r2SCAN run on tetragonal uranium rhodium carbide URhC2 (space group P4/nmm) finished: net magnetization = 0.00 μB/atom
r²SCAN+D4 run on triclinic F2HISi (space group P-1) finished: net magnetization = 0.00 μB/atom
r2SCAN run on tetragonal intermetallic Dy2Pd4PbBi (space group P4/mmm) (remark: 4f moments left out) finished: net magnetization = 0.00 μB/atom
r2SCAN run on tetragonal intermetallic UPdGa5 (space group P4/mmm) finished: net magnetization = 0.00 μB/atom